{"formula": "Ge2Si3", "sg": "R3m, no. 160", "xc": "LDA", "ΔHf [eV atom⁻¹]": 0.02}
{"formula": "AsIn5N2Sb2", "sg": "Cm, no. 8", "xc": "GGA-PBEsol", "ΔHf [eV atom⁻¹]": 0.10}
{"formula": "Mg2S3SeZn2", "sg": "P3m1, no. 156", "xc": "GGA-PBEsol", "ΔHf [eV atom⁻¹]": -1.07}
{"formula": "As2Bi2HgZn", "sg": "Pm, no. 6", "xc": "PET-OMat-S (machine-learned potential)", "ΔHf [eV atom⁻¹]": 0.10}
{"formula": "CuGa3Sb2Se2", "sg": "P-4m2, no. 115", "xc": "PET-OMat-S (machine-learned potential)", "ΔHf [eV atom⁻¹]": -0.27}
{"formula": "Au2BaCa", "sg": "P4/mmm, no. 123", "xc": "MS-B86bl", "ΔHf [eV atom⁻¹]": -0.69}
{"formula": "AuCuHfIn", "sg": "F-43m, no. 216", "xc": "WC", "ΔHf [eV atom⁻¹]": -0.32}
{"formula": "A15 PdV3", "sg": "Pm-3n, no. 223", "xc": "RPA@r²SCAN", "ΔHf [eV atom⁻¹]": -0.17}
{"formula": "Cd3MgSSe3", "sg": "R3m, no. 160", "xc": "GGA-PBEsol", "ΔHf [eV atom⁻¹]": -0.74}
{"formula": "C4GeSn5", "sg": "Cm, no. 8", "xc": "r²SCAN+SOC", "remark": "doubtful: it includes the strain energy of another functional's geometry", "ΔHf [eV atom⁻¹]": 0.70}
{"formula": "Au2Hf3", "sg": "I4/mmm, no. 139", "xc": "PET-OMAD-S (machine-learned potential)", "ΔHf [eV atom⁻¹]": -0.42}
{"formula": "IrTi", "sg": "Cmmm, no. 65", "xc": "HSE", "ΔHf [eV atom⁻¹]": -1.06}
{"formula": "MgS2Sc", "sg": "R-3m, no. 166", "xc": "PET-OMAD-S (machine-learned potential)", "ΔHf [eV atom⁻¹]": -1.67}
{"formula": "Ir3RuSr8", "sg": "Pm-3m, no. 221", "xc": "r²SCAN", "ΔHf [eV atom⁻¹]": 0.05}
{"formula": "AlCuPtTi", "sg": "F-43m, no. 216", "xc": "r²SCAN", "ΔHf [eV atom⁻¹]": -0.78}
{"formula": "CuO2Rb5Te", "sg": "P4/mmm, no. 123", "xc": "SevenNet-l3i5 (machine-learned potential)", "ΔHf [eV atom⁻¹]": -1.06}
{"formula": "BaO8P2Si", "sg": "C2/m, no. 12", "xc": "r²SCAN+D4", "ΔHf [eV atom⁻¹]": -2.87}
{"formula": "Sr2ZnCd3Al2Si2", "sg": "C2", "xc": "PET-OMat-S (machine-learned potential)", "ΔHf [eV atom⁻¹]": -0.25}
{"formula": "BaMgAu2Al2", "sg": "P-3m1", "xc": "HSE", "remark": "doubtful: it includes the strain energy of another functional's geometry", "ΔHf [eV atom⁻¹]": -0.58}
{"formula": "AuCNb2", "sg": "R-3m, no. 166", "xc": "MACE-MPA-0 (machine-learned potential)", "ΔHf [eV atom⁻¹]": -0.43}
{"formula": "AsKTe2", "sg": "R3m, no. 160", "xc": "GGA-PBEsol", "ΔHf [eV atom⁻¹]": -0.40}
{"formula": "Nb3O6Zr", "sg": "R-3, no. 148", "xc": "MS1", "ΔHf [eV atom⁻¹]": -2.76}
{"formula": "HgS3Zn2", "sg": "I2_12_12_1, no. 24", "xc": "MACE-MPA-0 (machine-learned potential)", "ΔHf [eV atom⁻¹]": -0.41}
{"formula": "Al3AuCa3Ge2", "sg": "P-62m, no. 189", "xc": "SOGGA", "ΔHf [eV atom⁻¹]": -0.63}